At the HSE06 ΔSCF on r2SCAN+rVV10 geometries level, a surface Hf atom (bonded to 4 O, and to O of the adsorbate; 0.7 Å below the adsorbate-free surface's top heavy atom) beside intact adsorbed AlMe2(OiPr) on bare monoclinic HfO2(001) (coverage 0.95 per nm²) (remark: its lab check passed, but had no case like this; the surface is metastable, as it has a lower form; its calibration, in a metal, may not carry over; at best metastable, as a reacted form is lower; a bond of the surface opens; less sure for a transition metal in a compound) shows a Hf 4f7/2 binding energy (referenced to the vacuum level of the adsorbate-free surface, calibrated to one measured line) of 22.13 eV.